At the PBEsol level, zincblende beryllium selenide (space group F-43m) (-1.2% uniaxial strain along [110]) shows a Voigt–Reuss–Hill shear modulus of 54.23 GPa, a Young's modulus (Voigt–Reuss–Hill average) of 133.4 GPa, a total energy per atom referenced to zero strain of 1.213 meV per atom, a uniaxial stress (tension positive) of -1.709 GPa and an isotropic Poisson ratio (VRH) of 0.230.

According to PBEsol, cubic K3AgBr4 (space group Pm-3m) has a Voigt–Reuss–Hill shear modulus of 9.05 GPa, a Young's modulus (Voigt–Reuss–Hill average) of 23.68 GPa, a highest Γ-point phonon frequency of the simulation cell of 158.8 1/cm, an isotropic Poisson ratio (VRH) of 0.309, a longitudinal acoustic velocity (polycrystalline average) of 3.010 km/s and an isotropic aggregate V_S of 1.584 km/s.

At the PET-OMat-S (machine-learned potential) level, HfZrCSi (space group P4/mmm) shows a Voigt–Reuss–Hill shear modulus of 67.71 GPa, a Young's modulus (Voigt–Reuss–Hill average) of 176.6 GPa, an elastic stiffness coefficient c11 of 232.3 GPa, an elastic stiffness coefficient c12 of 153.4 GPa, an elastic stiffness coefficient c13 of 65.81 GPa and an elastic stiffness coefficient c33 of 316.4 GPa.

According to PET-OMat-S+D3(BJ) (machine-learned potential), tetragonal Al4PAsSb2 (space group I-42m) has a Voigt–Reuss–Hill shear modulus of 34.41 GPa, a Young's modulus (Voigt–Reuss–Hill average) of 87.98 GPa, an elastic stiffness coefficient c11 of 96.46 GPa, an elastic stiffness coefficient c12 of 51.99 GPa, an elastic stiffness coefficient c13 of 50.20 GPa and an elastic stiffness coefficient c33 of 97.77 GPa.

At the PBEsol level, cristobalite-type boron orthophosphate (+0.5% biaxial strain in the (001) plane) shows a Voigt–Reuss–Hill shear modulus of 59.25 GPa, a Young's modulus (Voigt–Reuss–Hill average) of 131.2 GPa, an elastic stiffness coefficient c11 of 144.6 GPa, an elastic stiffness coefficient c12 of -38.98 GPa and an elastic stiffness coefficient c13 of 42.12 GPa.

At the PET-OMAD-S (machine-learned potential) level, B2 LuHg shows a Voigt–Reuss–Hill shear modulus of 28.50 GPa, a Young's modulus (Voigt–Reuss–Hill average) of 75.92 GPa, an elastic stiffness coefficient c11 of 100.6 GPa, an elastic stiffness coefficient c12 of 62.76 GPa, an elastic stiffness coefficient c44 of 37.53 GPa and an isotropic Poisson ratio (VRH) of 0.332.

According to PET-OMAD-S (machine-learned potential), face-centered cubic metallic silver has a Voigt–Reuss–Hill shear modulus of 40.62 GPa, a Young's modulus (Voigt–Reuss–Hill average) of 108.8 GPa, an elastic stiffness coefficient c11 of 148.2 GPa, an elastic stiffness coefficient c12 of 94.59 GPa, an elastic stiffness coefficient c44 of 53.70 GPa and a highest Γ-point phonon frequency of the simulation cell of 174.1 1/cm. In experiments on Ag (Fm-3m), the shear modulus is 29 GPa (polycrystal, cast block, average over directions, torsion), the Young's modulus is 76 GPa (fcc), the C11 is 124 GPa (fcc, 298 K), the C12 is 93.67 GPa (single crystal, 293 K, adiabatic) and the C44 is 46 GPa (cubic, single crystal, 298 K).

At the PET-MAD-S 1.6 (machine-learned potential) level, tetragonal LaScInN3 (space group I4mm) shows a Voigt–Reuss–Hill shear modulus of 68.60 GPa, a Young's modulus (Voigt–Reuss–Hill average) of 176.1 GPa, an elastic stiffness coefficient c11 of 274.0 GPa, an elastic stiffness coefficient c12 of 45.87 GPa, an elastic stiffness coefficient c13 of 98.56 GPa and an elastic stiffness coefficient c33 of 188.5 GPa.